DFT results

Formula & Symmetry & Case & Functional & Remark & Result \\
\hline
PdTl2Cl6 & Fm-3m & - & MACE-MPA-0 (machine-learned potential) & - & lowest optical phonon frequency at Γ (imaginary shown as negative) 19.74 cm⁻¹ \\
Sc$_{2}$Co$_{3}$Al & R-3m & substitutional Cd on the Al site, 1 in 4 & AM05+SOC & - & mean density of states in a window of roughly ±0.4 eV centred on E$_{F}$ 1.223 states/eV per atom \\
Fe$_{2}$Zr$_{2}$CSi$_{2}$ & C2/m & (100) facet, 11.9 Å film & DFT (r2SCAN) & doubtful: it includes the strain energy of another functional's geometry & E$_{surf}$ 2.48 J/m² \\
LaCoNi & P-6m2 & - & DFT (r2SCAN) & - & mean density of states in a window of roughly ±0.4 eV centred on E$_{F}$ 1.250 states/eV per atom \\
Zr3FeAl3Si2 & P-62m & Hf substituting for Zr, 11.1% Hf & hybrid DFT (HSE06) & - & mean density of states in a window of roughly ±0.4 eV centred on E$_{F}$ 0.416 states/eV per atom \\
Na2Li2SrP2 & R-3m & neutral P vacancy, 49-atom cell & r2SCAN+rVV10 & doubtful & theoretical largest E$_{g}$ near the Fermi energy 0.960 eV \\
Fe$_{2}$Ni & Pnma & (100) facet, 10.0 Å film & BEEF-vdW & - & total magnetic moment per atom 2.02 μB/atom \\
Rb$_{2}$AsP$_{2}$ & Fmmm & - & DFT (r2SCAN) & - & lattice constant a 9.194 Å; lattice constant b 9.815 Å; lattice parameter c 14.78 Å \\
YAlCO & P63mc & (11-20) surface, 6.9 Å film & DFT (PBEsol) & - & E$_{surf}$ 1.72 J/m² \\
Zr$_{2}$TiN & P6$_{3}$/mmc & - & r2SCAN+D3(BJ) & - & cell volume per atom 16.5 Å^3/atom \\
CaPtAl2 & - & (11-20) film, about 9 Å thick (on the ordered crystal's own axes), with Ga for the outermost Al & DFT (PBEsol) & - & work function φ 3.86 eV \\
rhombohedral LaGaO3 & R-3c & V substituting for La, 1 in 6 & DFT (r2SCAN) & - & theoretical ε(lowest unoccupied) − ε(highest occupied) 1.079 eV \\
ScAg$_{2}$Zn & Cmcm & - & DFT (LDA) & doubtful: it includes the strain energy of another functional's geometry & formation enthalpy -0.22 eV/atom \\
SrAg$_{3}$Ga$_{2}$ & C2/m & (110) facet, 12.4 Å film & hybrid DFT (HSE06) & doubtful: it includes the strain energy of another functional's geometry & E$_{surf}$ 0.83 J/m² \\
LaNiAu2 & Cmcm & - & PBEsol+DMFT & - & maximum PM-phase persistent d-shell moment 0.146 Bohr magnetons; largest instantaneous d-shell magnetic moment 0.986 Bohr magnetons; m*/m$_{band}$ 1.311 \\
Hf5W4 & I4/mmm & - & DFT (r2SCAN) & - & lattice constant a 10.18 Å; lattice parameter c 3.297 Å; calculated density 15.82 g cm⁻³; mean NN distance 2.778 Å; average distance from Hf to its 14 nearest neighbors 3.130 Å \\
ε-InSe & P-6m2 & Re substituting for In (site 1 of 2), 6.25% Re & SCAN+rVV10 & doubtful: the moment doesn't fit the electron count, so bands are partly filled on this k-mesh & net spin magnetization integrated over the cell 1.778 Bohr magnetons; maximum local spin moment 1.206 Bohr magnetons \\
VSn & I4/mmm & (101) facet, 12.4 Å film & BEEF-vdW & doubtful: it includes the strain energy of another functional's geometry & E$_{surf}$ 1.41 J/m² \\
La$_{2}$AsSe & P4/mmm & neutral interstitial Se, 32-atom cell, from the pure elements & hybrid DFT (HSE06) & doubtful: it includes the strain energy of another functional's geometry & formation energy E$_{f}$ 0.87 eV \\
PtNi$_{2}$Te$_{3}$SeS$_{2}$ & P1 & - & PBEsol+DMFT & - & maximum PM-phase persistent d-shell moment 0.099 Bohr magnetons; largest instantaneous d-shell magnetic moment 1.053 Bohr magnetons; m*/m$_{band}$ 1.129 \\
Ga$_{2}$AlPAs$_{2}$ & Imm2 & - & HSE06@PBE & - & theoretical electronic band gap 1.94 eV \\
CsCl-type FeSi & - & - & DFT (PBEsol) & - & cell volume per atom 10.2 Å^3/atom \\
Bi$_{2}$S$_{2}$Se & R-3m & - & DFT (LDA) & without LO-TO splitting & ω$_{max}$(Γ) 251 cm⁻¹ \\
ordered SrNa$_{2}$Se$_{0.5}$S$_{1.5}$ & Cm & - & DFT (PBEsol) & - & formation energy referenced to the P-3m1 phases of SrNa$_{2}$S$_{2}$ and SrNa$_{2}$Se$_{2}$ 3.987 meV atom⁻¹ \\
Ag$_{3}$ZnAl$_{6}$ & P-3m1 & (10-10) facet, 7.6 Å film & hybrid DFT (HSE06) & - & theoretical electronic band gap 0.00 eV \\
PdNiGeSi & Pmc2$_{1}$ & - & PET-OMat-S (machine-learned potential) & without LO-TO splitting & ω$_{max}$(Γ) 336 cm⁻¹ \\
Mg$_{5}$Au$_{6}$Ga & C2/m & neutral Ga antisite on the Mg site (next to 8 Au), 24-atom cell, from the pure elements & hybrid DFT (HSE06) & doubtful: it includes the strain energy of another functional's geometry & formation energy E$_{f}$ 1.02 eV \\
AuSn5P4 & I4/mmm & (001) surface, 13.8 Å film & hybrid DFT (HSE06) & doubtful: it includes the strain energy of another functional's geometry & E$_{surf}$ 0.37 J/m² \\
Ta2Nb6AsP7 & Pm & neutral P vacancy (site 1 of 7), 32-atom cell, from the pure elements & SevenNet-0 (machine-learned potential) & - & formation energy E$_{f}$ 2.84 eV \\
CoPd$_{3}$Ni$_{4}$ & I4/mmm & (100) facet, 3.7 Å film & HISS & - & theoretical electronic band gap 0.00 eV \\
Mg$_{2}$MnPd$_{3}$ & P-3m1 & neutral H in an interstitial position, 36-atom cell & DFT (PBEsol) & not the ground state & greatest distance moved by any host atom 0.147 Å \\
Heusler TiCo$_{2}$Al & Fm-3m & (110) facet, 8.1 Å film & DFT (r2SCAN) & - & mean NN distance 2.453 Å; z$_{max}$ − z$_{min}$ of the slab's atomic positions 6.169 Å; shortest interatomic distance 2.428 Å \\